Computed values

When gaseous BMe2Et⁺ (doublet, cation of: ethyldimethylborane) is calculated with ωB97X-D3(BJ), the zero-point energy is 3.786 eV. When gaseous In(SiH3)⁻ (doublet, anion of: (silyl)indium) is calculated with ωB97X-D3(BJ), the zero-point energy is 0.601 eV, the lowest harmonic wavenumber ν̃_min is 216 1/cm and the highest ν_harm is 2052 1/cm. When gaseous IF⁺ (doublet, cation of: iodine monofluoride) is calculated with ωB97X-D3(BJ), the zero-point energy is 0.046 eV and the harmonic frequency ω_e is 747 1/cm. When gaseous nHexNH2 (name: hexylamine) is calculated with ωB97X-D3(BJ), the zero-point energy is 5.668 eV. When gaseous WSF4 (name: tetrafluorosulfidotungsten) is calculated with ωB97X-D3(BJ), the zero-point energy is 0.312 eV, the lowest harmonic wavenumber ν̃_min is 128 1/cm and the highest ν_harm is 732 1/cm. We ran ωB97X-D3(BJ) on gaseous GaCl2(dmae)⁺ (doublet, cation of: dichloro(2-dimethylaminoethoxo)gallium) and found that its zero-point energy is 4.025 eV. We ran ωB97X-D3(BJ) on gaseous SiPh⁺ (singlet, cation of: phenylsilicon) and found that its zero-point energy is 2.467 eV. When gaseous CoCp(CO)(PH3)⁻ (doublet, anion of: carbonyl(cyclopentadienyl)(phosphine)cobalt) is calculated with ωB97X-D3(BJ), the zero-point energy is 3.165 eV. We ran ωB97X-D3(BJ) on gaseous Hf(NMe2)(OEt)⁺ (doublet, cation of: (dimethylamido)(ethoxo)hafnium) and found that its zero-point energy is 4.183 eV. When gaseous MoPhF5 (name: pentafluoro(phenyl)molybdenum) is calculated with ωB97X-D3(BJ), the zero-point energy is 2.833 eV. We ran ωB97X-D3(BJ) on gaseous TeF (name: tellurium monofluoride) and found that its zero-point energy is 0.040 eV and its harmonic frequency ω_e is 639 1/cm. When gaseous TeMe⁻ (singlet, anion of: methyltellurium) is calculated with ωB97X-D3(BJ), the zero-point energy is 0.972 eV, the lowest harmonic wavenumber ν̃_min is 538 1/cm and the highest ν_harm is 3134 1/cm.